orthorhombic PbHgZn<sub>2</sub>Te<sub>4</sub> (space group Pmm2, orthorhombic), neutral point defect Vac<sub>Zn</sub>, 32-atom host supercell, chemical potentials taken from the elemental phases / r2SCAN / E<sub>form</sub>: 1.48 eV
Tc2P3 (space group C2/m), neutral P vacancy (site 3 of 3), 30-atom cell, P-rich / PBEsol / E<sub>form</sub>: 2.11 eV
trigonal ordered Cd<sub>0.625</sub>Zn<sub>0.375</sub>Se (space group P3m1, trigonal), neutral point defect Vac<sub>Se</sub> (site 1 of 8), 48-atom host supercell, chemical potentials taken from the elemental phases / HSE06 / E<sub>form</sub>: 2.96 eV
monoclinic ordered InTe<sub>0.5</sub>Se<sub>0.375</sub>S<sub>0.125</sub> (space group Pm, monoclinic), neutral point defect Vac<sub>Te</sub> (site 1 of 4), 32-atom host supercell, chemical potentials taken from the elemental phases / r2SCAN+D4 (remark: doubtful: it includes the strain energy of another functional's geometry) / E<sub>form</sub>: 2.10 eV
tetragonal Rb<sub>2</sub>CaMgBi<sub>2</sub> (space group P-4m2, tetragonal), neutral point defect Ca<sub>Mg</sub>, 24-atom host supercell, chemical potentials taken from the elemental phases / r2SCAN+D3(BJ) / E<sub>form</sub>: -0.69 eV
MgRh2Si (space group Cmcm), neutral Si vacancy, 24-atom cell, from the pure elements / TM (remark: doubtful: it includes the strain energy of another functional's geometry) / E<sub>form</sub>: 3.81 eV
hexagonal HfTa<sub>3</sub>C<sub>2</sub> (space group P6<sub>3</sub>/mmc, hexagonal), neutral point defect H<sub>i</sub>, 48-atom host supercell, chemical potentials taken from the elemental phases / SevenNet-l3i5 (machine-learned potential) / E<sub>form</sub>: -0.69 eV
triclinic InTaOBr<sub>4</sub> (space group P1, triclinic), neutral point defect Vac<sub>Br</sub> (site 1 of 2), 28-atom host supercell, chemical potentials taken from the elemental phases / r2SCAN+rVV10+SOC / E<sub>form</sub>: 2.86 eV
orthorhombic ZnVAlO<sub>4</sub> (space group Imma, orthorhombic), neutral point defect Va<sub>O</sub> (next to 2 Al, 1 V and 1 Zn), 28-atom host supercell, chemical potentials taken from the elemental phases / r2SCAN / E<sub>form</sub>: 5.77 eV
Hf2N (space group Pnnm), neutral N vacancy, 24-atom cell, N-rich / PET-OMAD-S (machine-learned potential) / E<sub>form</sub>: 4.28 eV
monoclinic RuOsTe<sub>4</sub> (space group P2/m, monoclinic), neutral point defect Os<sub>i</sub>, 24-atom host supercell, chemical potentials taken from the elemental phases / r2SCAN+rVV10 (remark: doubtful: it includes the strain energy of another functional's geometry) / E<sub>form</sub>: 3.21 eV
orthorhombic ordered Ta<sub>0.125</sub>Nb<sub>0.875</sub>P (space group Amm2, orthorhombic), neutral point defect Vac<sub>Nb</sub> (site 3 of 5), 32-atom host supercell, chemical potentials taken from the elemental phases / r2SCAN / E<sub>form</sub>: 4.70 eV
rhombohedral Ba<sub>8</sub>Sr<sub>6</sub>Ir (space group R-3, rhombohedral), neutral point defect Vac<sub>Sr</sub>, 30-atom host supercell, chemical potentials taken from the elemental phases / rev-vdW-DF2 (remark: doubtful: it includes the strain energy of another functional's geometry) / E<sub>form</sub>: 1.02 eV
monoclinic Ag<sub>5</sub>F<sub>6</sub> (space group C2/m, monoclinic), neutral point defect Vac<sub>Ag</sub> (site 1 of 3), in the silver-rich limit, using a cell of 33 atoms / HSE06 (remark: doubtful: it includes the strain energy of another functional's geometry) / E<sub>form</sub>: 1.31 eV
trigonal CoAl<sub>11</sub> (space group P-3m1, trigonal), neutral point defect Al<sub>Co</sub>, in the cobalt-rich limit, using a cell of 48 atoms / HSE06 (remark: doubtful: it includes the strain energy of another functional's geometry) / E<sub>form</sub>: 0.80 eV
triclinic In<sub>6</sub>GaP<sub>4</sub>As<sub>3</sub> (space group P1, triclinic), neutral point defect Ga<sub>P</sub> (site 1 of 4), 28-atom host supercell, chemical potentials taken from the elemental phases / PBEsol / E<sub>form</sub>: 1.98 eV
trigonal RbGaSbH (space group P3m1, trigonal), neutral point defect Rb<sub>i</sub>, 36-atom host supercell, chemical potentials taken from the elemental phases / PET-OMat-S (machine-learned potential) / E<sub>form</sub>: 1.41 eV
InB5P3As3 (space group Cm), neutral In-on-As antisite (next to 2 B), 36-atom cell, from the pure elements / PET-MAD-S 1.6 (machine-learned potential) / E<sub>form</sub>: 1.50 eV
monoclinic Y<sub>6</sub>Sb<sub>5</sub>Se (space group C2/m, monoclinic), neutral point defect Vac<sub>Y</sub> (site 2 of 2), 36-atom host supercell, chemical potentials taken from the elemental phases / LDA (remark: doubtful: it includes the strain energy of another functional's geometry) / E<sub>form</sub>: 3.99 eV
monoclinic ordered AgTe<sub>0.5</sub>SSe<sub>0.5</sub> (space group Cc, monoclinic), neutral point defect S<sub>Se</sub>, 48-atom host supercell, chemical potentials taken from the elemental phases / HSE06 (remark: doubtful: it includes the strain energy of another functional's geometry) / E<sub>form</sub>: 0.09 eV
Y3Ni2AuIn3 (space group P31m), neutral O interstitial, 27-atom cell, from the pure elements / r2SCAN+rVV10 / E<sub>form</sub>: -4.43 eV
trigonal ordered Sn<sub>0.75</sub>Ge<sub>0.25</sub>S<sub>0.5</sub>Se<sub>1.5</sub> (space group P3m1, trigonal), neutral point defect S<sub>Se</sub> (site 2 of 6), 36-atom host supercell, chemical potentials taken from the elemental phases / LDA (remark: doubtful: it includes the strain energy of another functional's geometry) / E<sub>form</sub>: -0.29 eV
tetragonal Fe<sub>2</sub>NiZnN (space group P4/mmm, tetragonal), neutral point defect Ni<sub>Zn</sub>, 30-atom host supercell, chemical potentials taken from the elemental phases / r2SCAN / E<sub>form</sub>: 0.35 eV
trigonal Zr<sub>6</sub>RuBi<sub>2</sub> (space group P31m, trigonal), neutral point defect Vac<sub>Bi</sub>, 27-atom host supercell, chemical potentials taken from the elemental phases / vdW-DF2 (remark: doubtful: it includes the strain energy of another functional's geometry) / E<sub>form</sub>: 1.95 eV
trigonal ordered In<sub>0.5</sub>Al<sub>0.5</sub>As<sub>0.25</sub>Sb<sub>0.75</sub> (space group P3m1, trigonal), neutral point defect Vac<sub>Al</sub> (next to 1 As and 3 Sb), 32-atom host supercell, chemical potentials taken from the elemental phases / r2SCAN (remark: doubtful) / E<sub>form</sub>: 2.90 eV
Nb5WCN5 (space group Cm), neutral N vacancy (site 2 of 5), 36-atom cell, from the pure elements / r2SCAN+D3(BJ) / E<sub>form</sub>: 3.38 eV
monoclinic La<sub>6</sub>Bi<sub>3</sub>SbTe<sub>2</sub> (space group C2/m, monoclinic), neutral point defect Vac<sub>Te</sub>, 36-atom host supercell, chemical potentials taken from the elemental phases / HSE06 (remark: doubtful: it includes the strain energy of another functional's geometry) / E<sub>form</sub>: 4.48 eV
YPt2Zn (space group P4/mmm), neutral Zn-on-Y antisite, 32-atom cell, from the pure elements / HSE06 (remark: doubtful: it includes the strain energy of another functional's geometry) / E<sub>form</sub>: 2.06 eV
hexagonal CoCuIn<sub>2</sub> (space group P6/mmm, hexagonal), neutral point defect In<sub>Co</sub>, 36-atom host supercell, chemical potentials taken from the elemental phases / r2SCAN / E<sub>form</sub>: 1.00 eV
TaNbC2 (space group P-1), neutral H interstitial, 32-atom cell, from the pure elements / PBEsol / E<sub>form</sub>: 1.72 eV
Y2RhPt5 (space group Pbam), neutral Pt-on-Y antisite, 32-atom cell, from the pure elements / r2SCAN+SOC (remark: doubtful: it includes the strain energy of another functional's geometry) / E<sub>form</sub>: 4.13 eV
hexagonal LaPd<sub>2</sub>Al<sub>3</sub> (space group P6/mmm, hexagonal), neutral point defect Vac<sub>Al</sub>, 36-atom host supercell, chemical potentials taken from the elemental phases / BEEF-vdW (remark: doubtful: it includes the strain energy of another functional's geometry) / E<sub>form</sub>: 1.82 eV